HSE06 run on AlHg₂AgSe₄ (I4̄2m), Ag 3d5/2 core level finished: VBM-referenced binding energy (BE) = 364.89 eV
r2SCAN run on ZnLa₂O₄ (C2/m), Zn 2p core level, reference: zinc, in space group 194 finished: VBM-referenced binding energy (BE) = 1020.30 eV, chemical shift of the core level = -1.50 eV, initial-state term of the binding energy shift ΔEB = -3.28 eV, core-hole screening contribution to the binding energy shift = 1.79 eV
r2SCAN run on 1T-SnSe2 (P-3m1), Se 3d core level, reference: 2H-NbSe2, in space group 194 finished: VBM-referenced binding energy (BE) = 52.85 eV, chemical shift of the core level = -0.25 eV, initial-state term of the binding energy shift ΔEB = -0.50 eV, core-hole screening contribution to the binding energy shift = 0.25 eV
HSE06 run on CdAg₂GeS₄ (Pmn2₁), Cd 3d5/2 core level finished: VBM-referenced binding energy (BE) = 402.10 eV
r2SCAN run on Ru2SeS3 (P21), Ru 3d core level, reference: ruthenium, in space group 194 finished: VBM-referenced binding energy (BE) = 279.29 eV, chemical shift of the core level = -0.71 eV, initial-state term of the binding energy shift ΔEB = -1.36 eV, core-hole screening contribution to the binding energy shift = 0.66 eV
r2SCAN run on wurtzite AlN (P63mc), N 1s core level, reference: TiN, in space group 225 finished: VBM-referenced binding energy (BE) = 394.84 eV, chemical shift of the core level = -2.33 eV, initial-state term of the binding energy shift ΔEB = -3.96 eV, core-hole screening contribution to the binding energy shift = 1.63 eV
HSE06 run on wurtzite-derived Mg2SbN3 (Cmc21), N 1s core level finished: VBM-referenced binding energy (BE) = 394.08 eV
HSE06 run on Gd₂Mo₃O₁₂ (gadolinium molybdate) (P4̄2₁m), O 1s core level finished: VBM-referenced binding energy (BE) = 526.57 eV